Simulation summary

- SiH$_3$Cl* dissociation to SiH$_3$* + Cl* on the CoSi$_2$(110) surface exposing both Co and Si: r²SCAN+rVV10//rev-vdW-DF2 (remark: the same calculation in rev-vdW-DF2 missed its lab check; it probably has a faster way to split) E$_{TS}$ − E$_{IS}$, with the adsorbed reactant as initial state 0.43 eV, TS energy vs. gas-phase reactant -0.08 eV
- CH$_3$CH$_2$C* → CH$_3$CHC* + H* on the Si-terminated tetragonal MoSi$_2$(112) surface: RPBE//rev-vdW-DF2 E$_{TS}$ − E$_{IS}$, with the adsorbed reactant as initial state 1.23 eV
- scission of SiCl$_2$I* into SiClI* and Cl* on the (011) face of PtSi terminated by Si (axes b < a < c): rev-vdW-DF2 (remark: this method missed its lab check) E$_{TS}$ − E$_{IS}$, with the adsorbed reactant as initial state 0.33 eV
- the reaction SiCl3I* → SiCl2I* + Cl* on Ni/Si-terminated NiSi(111): rev-vdW-DF2 (remark: this method missed its lab check) E$_{TS}$ − E$_{IS}$, with the adsorbed reactant as initial state 0.67 eV, TS energy vs. gas-phase reactant 0.10 eV
- the reaction SiHCl3* → SiHCl2* + Cl* on Si/Ti-terminated C54-TiSi2(131) (axes a < b < c): optB88-vdW//rev-vdW-DF2 (remark: the same calculation in rev-vdW-DF2 missed its lab check) E$_{TS}$ − E$_{IS}$, with the adsorbed reactant as initial state 0.20 eV, TS energy vs. gas-phase reactant -0.83 eV
- Al(C$_2$H$_5$)$_3$* dissociation into Al(C$_2$H$_5$)$_2$* and C$_2$H$_5$* on the Al/Ni-terminated NiAl(110) surface: rev-vdW-DF2 (remark: this method missed its lab check) E$_{TS}$ − E$_{IS}$, with the adsorbed reactant as initial state 0.22 eV, TS energy vs. gas-phase reactant -0.98 eV
- bond scission of adsorbed MoO$_2$I$_2$ that gives MoOI$_2$* and O* on molybdenum (321): RPBE//rev-vdW-DF2 (remark: it probably has a faster way to split; further bonds break past the saddle) E$_{TS}$ − E$_{IS}$, with the adsorbed reactant as initial state 0.09 eV, TS energy vs. gas-phase reactant -4.72 eV
- Cl–H bond scission in adsorbed HCl on Rh(111) with a Cl precoverage of 7.0 × 10^14 cm⁻², supercell area of 1.01 nm²: r²SCAN+rVV10//rev-vdW-DF2 (remark: the same calculation in rev-vdW-DF2 missed its lab check on clean surfaces' barriers; the slab's lower magnetic state isn't used) E$_{TS}$ − E$_{IS}$, with the adsorbed reactant as initial state 0.38 eV, E$_a$,rev (from separately adsorbed products) 0.82 eV
- the reaction AlHCl2* → AlCl2* + H* on Al-terminated γ-TiAl(110): optB88-vdW//rev-vdW-DF2 (remark: the same calculation in rev-vdW-DF2 missed its lab check) E$_{TS}$ − E$_{IS}$, with the adsorbed reactant as initial state 0.17 eV, TS energy vs. gas-phase reactant -1.76 eV
- bond scission of adsorbed CF$_2$C(O)CHC(CF$_3$)O that gives CF$_2$C(O)CHC(CF$_2$)O* and F* on copper (111): r²SCAN+rVV10//rev-vdW-DF2 (remark: the same calculation in rev-vdW-DF2 missed its lab check) E$_{TS}$ − E$_{IS}$, with the adsorbed reactant as initial state 0.84 eV
- bond scission of adsorbed AlHCl that gives AlCl* and H* on iridium (111): RPBE//rev-vdW-DF2 (remark: a bond is so stretched that an adsorbate may be little more than its pieces) E$_{TS}$ − E$_{IS}$, with the adsorbed reactant as initial state 0.18 eV
- CH$_3$NH$_2$(a) → CH$_3$(a) + NH$_2$(a) on the nickel (111) surface: optB88-vdW//rev-vdW-DF2 (remark: the same calculation in rev-vdW-DF2 missed its lab check) E$_{TS}$ − E$_{IS}$, with the adsorbed reactant as initial state 1.85 eV, TS energy vs. gas-phase reactant 0.67 eV
- cyclo[CCHCHCHCHCH]* → cyclo[CCCHCHCHCH]* + H* on Ru(0001): r²SCAN+rVV10//rev-vdW-DF2 (remark: the same calculation in rev-vdW-DF2 missed its lab check) E$_{TS}$ − E$_{IS}$, with the adsorbed reactant as initial state 1.18 eV
- Mo(NH$_3$)Cl$_5$* rearrangement to Mo(HCl)(NH$_2$)Cl$_4$* over Mo/N-terminated β-Mo$_2$N(001): optB88-vdW//rev-vdW-DF2 (remark: the same calculation in rev-vdW-DF2 missed its lab check; only an estimate, as no saddle converged; the top lies below the separated reactants or products) E$_{TS}$ − E$_{IS}$, with the adsorbed reactant as initial state 1.25 eV
- decomposition of adsorbed cyclo[CH(SiCl)CHCHCHCH] to adsorbed cyclo[CH(Si)CHCHCHCH] and adsorbed Cl on Si-terminated RhSi(011) (MnP structure type, cell axes b < a < c): rev-vdW-DF2 (remark: this method missed its lab check) E$_{TS}$ − E$_{IS}$, with the adsorbed reactant as initial state 0.24 eV
- the reaction SiH2CH2CHCH2* → CH2CHCH2* + SiH2* on Co/Si-terminated CoSi(100): optB88-vdW//rev-vdW-DF2 (remark: the same calculation in rev-vdW-DF2 missed its lab check) E$_{TS}$ − E$_{IS}$, with the adsorbed reactant as initial state 1.01 eV
- NH$_2$* → NH* + H* on the Si-terminated Mo$_3$Si(110) surface: RPBE//rev-vdW-DF2 E$_{TS}$ − E$_{IS}$, with the adsorbed reactant as initial state 1.56 eV
- the reaction SiCl2I* → SiClI* + Cl* on Si-terminated NiSi2(111): rev-vdW-DF2 (remark: this method missed its lab check) E$_{TS}$ − E$_{IS}$, with the adsorbed reactant as initial state 0.80 eV
- scission of Ir(CH$_2$CHCH$_2$)$_2$* into Ir(CH$_2$CHCH$_2$)(CH$_2$CCH$_2$)* and H* on the (011) face of IrSi terminated by Si (axes b < a < c): RPBE//rev-vdW-DF2 E$_{TS}$ − E$_{IS}$, with the adsorbed reactant as initial state 0.99 eV
- AlH$_2$I* → AlHI* + H* on the Al-terminated Al$_3$Ta(110) surface: rev-vdW-DF2 (remark: this method missed its lab check; the top lies below the separated reactants or products) E$_{TS}$ − E$_{IS}$, with the adsorbed reactant as initial state 0.53 eV, TS energy vs. gas-phase reactant -1.75 eV
- bond scission in CHOH* to give CH* and OH* on ZrSi$_2$(021) with Si termination (axis convention c < a < b): optB88-vdW//rev-vdW-DF2 (remark: the same calculation in rev-vdW-DF2 missed its lab check) E$_{TS}$ − E$_{IS}$, with the adsorbed reactant as initial state 0.74 eV
- CH$_3$CHCH$_2$(a) → CH$_2$CHCH$_2$(a) + H(a) on the Al-terminated (001) face of θ-CuAl$_2$: RPBE//rev-vdW-DF2 E$_{TS}$ − E$_{IS}$, with the adsorbed reactant as initial state 1.32 eV, TS energy vs. gas-phase reactant 0.87 eV
- breakdown of H$_2$ already adsorbed on mixed aluminum/iridium-terminated IrAl(110) into 2 adsorbed hydrogen atoms: r²SCAN+rVV10//rev-vdW-DF2 (remark: the same calculation in rev-vdW-DF2 missed its lab check; it probably has a faster way to split; the saddle is mainly another motion than the bond's breaking) E$_{TS}$ − E$_{IS}$, with the adsorbed reactant as initial state 0.03 eV, TS energy vs. gas-phase reactant -0.01 eV
- bond scission of adsorbed C$_2$H$_5$ that gives CH$_3$CH* and H* on cobalt (0001): RPBE//rev-vdW-DF2 E$_{TS}$ − E$_{IS}$, with the adsorbed reactant as initial state 0.45 eV
- CH$_2$CC* dissociation to CHCC* + H* on the RhAl(110) surface exposing both Al and Rh: r²SCAN+rVV10//rev-vdW-DF2 (remark: the same calculation in rev-vdW-DF2 missed its lab check) E$_{TS}$ − E$_{IS}$, with the adsorbed reactant as initial state 1.14 eV
- the reaction Sc(Cp)* → Sc(cyclo[CCHCHCHCH])* + H* on Al/Sc-terminated Al3Sc(111): optB88-vdW//rev-vdW-DF2 (remark: the same calculation in rev-vdW-DF2 missed its lab check) E$_{TS}$ − E$_{IS}$, with the adsorbed reactant as initial state 1.18 eV
- CH$_3$NH* dissociation into CH$_3$* and NH* on the Hf/N-terminated HfN(100) surface: rev-vdW-DF2 (remark: this method missed its lab check; the program warned about an electronic state) E$_{TS}$ − E$_{IS}$, with the adsorbed reactant as initial state 2.13 eV
- Co(C$_2$H$_5$)Cl* dissociation to Co(C$_2$H$_4$)Cl* + H* on the CoAl(110) surface exposing both Al and Co: rev-vdW-DF2 (remark: this method missed its lab check; the program warned about an electronic state; the barrier may be too low, as DFT didn't follow the whole path) E$_{TS}$ − E$_{IS}$, with the adsorbed reactant as initial state 0.43 eV
- the reaction CH3OH* → CH3O* + H* on Si-terminated Mo5Si3(110): optB88-vdW//rev-vdW-DF2 (remark: the same calculation in rev-vdW-DF2 missed its lab check) E$_{TS}$ − E$_{IS}$, with the adsorbed reactant as initial state 0.42 eV, TS energy vs. gas-phase reactant -0.25 eV
- CH$_3$NH* → CH$_3$* + NH* on the N-terminated ε-TaN(10$\bar{1}$1) surface: optB88-vdW//rev-vdW-DF2 (remark: the same calculation in rev-vdW-DF2 missed its lab check) E$_{TS}$ − E$_{IS}$, with the adsorbed reactant as initial state 1.33 eV